evGW@r2SCAN predicts that Tl₂TaSBr₅ (I4mm, No. 107) has a theoretical band gap Eg of 4.0 eV. HSE06+D3 predicts that Sn₂PtS₃Se₃ (P3m1, No. 156) (uniaxial [1-100] strain of +1%, laterally clamped) has a theoretical lowest direct bandgap of 1.950 eV, a strain energy of 0.953 meV per atom and a uniaxial stress (tension positive) of 1.378 GPa. r2SCAN predicts that Np2S5 (P42/nmc) has a DOS near EF (about ±0.4 eV) of 0.726 states/eV per atom and a spin polarization near EF of 84.45 %. HSE06+D3 gives TeSO₄ (C2/c, No. 15) an a of 7.870 Å, a b-axis lattice constant of 12.61 Å, a lattice parameter c of 5.223 Å, a crystallographic density Dx of 3.078 g/cm³, a mean NN distance of 1.661 Å and a conventional unit cell angle β of 111.4 degrees. r2SCAN gives La₂Ir₅PtCd (Cm, No. 8) (at a pressure of 5 GPa) a longest La–neighbour distance in the first coordination sphere of 3.861 Å and a ΔV/V0 of -3.066 %. GW (G0W0 from r2SCAN) predicts that CaPdO₃ (P6₃mc, No. 186) has a theoretical lowest direct bandgap of 3.592 eV. LDA gives NiCo₅Ge₃ (P6₃/mcm, No. 193) (at a pressure of 4 GPa) a DOS near EF (about ±0.4 eV) of 1.047 states/eV per atom, a spin polarization near EF of -7.49 % and a maximum local spin moment of 0.205 μB. r2SCAN0 predicts that C5FeO5 (C2/c) (at 3 GPa) has a theoretical lowest direct bandgap of 5.725 eV. r2SCAN+D3(BJ) gives NbSn₂S₂Se₄ (P3m1, No. 156) an E_form of -0.4 eV atom⁻¹. r2SCAN predicts that TaNi7 (C2/m) (spins ferromagnetic) has a total magnetic moment per atom of 0.3 Bohr magnetons per atom. r2SCAN predicts that TaWAs2 (Imm2) has a volume of 17 A^3/atom. Measurements on Nb2O5 (phase not stated) at ambient pressure find a band gap of 3.4 eV (approximate). DD-RSH-CAM predicts that Nb2O5 (P-1) (at 4 GPa) has a theoretical band gap Eg of 5.0 eV. PET-OMat-S (machine-learned potential) predicts that Co3Ni4 (C2/m) has a Hill shear modulus of 96.26 GPa, an E_Hill of 246.2 GPa, a Hill-averaged Poisson ratio of 0.279, an aggregate compressional wave velocity VP of 5.892 km/s, a vt (polycrystal) of 3.262 km/s and a Debye temperature (elastic) of 489.6 K. LDA predicts that In₃PAsSb (Pm, No. 6) (-2% isotropic strain within the (001) plane) has a theoretical band gap Eg of 0.0 eV. PET-OMat-S (machine-learned potential) predicts that La₂Ir₃GaSi₄ (P-4m2, No. 115) (at a pressure of 1.5 GPa) has a volume of 18 A^3/atom. HSE06 gives PbMgZnSe₃ (P3m1, No. 156) (lattice fixed to that of PbCdZnSe₃) a theoretical band gap Eg of 1.9 eV. r2SCAN predicts that YPt₄Ag (F-43m, No. 216) has a volume of 18 A^3/atom. r2SCAN predicts that Cs₅CuAs₂ (R-3m, No. 166) has an E_form of -0.4 eV atom⁻¹. PBEsol predicts that MgZn₃W₄Se₁₆ (C2, No. 5) has a volume of 23 A^3/atom. In experiments on unstrained CdTe (zincblende, F-43m), the electron mass is 0.11 m_e (300 K). GLLB-SC gives wurtzite CdTe (applied [0001]–[11-20] shear of +1.5%) an effective mass of electrons of 0.08 m_e. r2SCAN gives Ti₄W₅ (P-3m1, No. 164) (+2% isotropic strain within the (10-10) plane) a DOS near EF (about ±0.2 eV) of 1.295 states/eV per atom, a strain energy of 11.40 meV per atom and an average in-plane stress (σxx + σyy)/2 (tensile > 0) of 4.848 GPa. MACE-MPA-0 (machine-learned potential) gives Y₂AsSb (P3m1, No. 156) an E_form of -1.3 eV atom⁻¹. LC-ωPBE predicts that Sn₃PtS₇Te (R3m, No. 160) (under uniaxial strain of +2% in the [0001] direction) has a theoretical band gap Eg of 5.6 eV. HSE06+D3(BJ) gives C₂H₁₂F₆N₆Ti (C2/m, No. 12) (at a pressure of 4 GPa) (remark: without LO-TO splitting) a highest optical phonon frequency at Γ of 3638 cm⁻¹.